Simulation summary

r2SCAN run on Zr2Be17 in R-3m, #166 finished: density of electronic states g(E) within roughly 0.4 eV on either side of the Fermi level = 0.153 states/eV per atom
HSE06 run on SrNiCu2 in R3m, (11-20) surface, 8.2 Å film finished: density of electronic states g(E) within roughly 0.2 eV on either side of the Fermi level = 0.295 states/eV per atom
PBEsol run on TaLaN2O in Pmc2_1, #26 finished: average volume per atom = 13.1 Å³/atom
r2SCAN run on plumbic oxide in Pnnm, #58, (010)-oriented surface, 12.5 Å film finished: conduction band minimum below the vacuum level = 7.48 eV
HSE06 run on Am4As3P in Pm-3m finished: magnetic moment = 3.00 μ_B/atom
r2SCAN run on Al4NP3 in R3m, #160, As dopant on a P site (As_P) (site 3 of 3), 1 in 12 finished: a-axis length = 3.697 angstrom, cell length c = 36.46 angstrom, doped-site bond distance d_avg, averaged over the 4 nearest neighbours = 2.381 angstrom, relative change in mean atomic volume = 0.728 %
rev-vdW-DF2 run on AuMg3N in Pm-3m, #221, neutral interstitial Mg (Mg_i), 40-atom cell (remark: doubtful) finished: density of electronic states g(E) within roughly 0.4 eV on either side of the Fermi level = 0.291 states/eV per atom
r2SCAN run on HPbOI in Pnma, (010) surface, 6.3 Å film finished: ionization energy = 5.63 eV